First-principles data

Within GGA-PBEsol, ZrCo2NiGe4 (Pm, #6) is found to have a density of states within about 0.2 eV of the Fermi energy of 0.539 states/eV per atom.